Calculated properties

CsRbInGaO4 (I-4); DFT (r2SCAN); static dielectric constant 11.3
monoclinic ordered In0.25Al0.75N (Pm); DFT-PBEsol; computed band gap 2.07 eV
orthorhombic SrCdCu4O6 (strontium cadmium copper oxide) (Pmm2), +3.6% biaxial strain in the (001) plane; DFT (r2SCAN); longest distance from Cd to its first shell of neighbours 2.522 Å; strain normal to the (001) plane -3.746 %
cubic Li-Hf-Pt-Al compound LiHfPtAl (F-43m); DFT (LDA); electron effective mass 1.74 m_e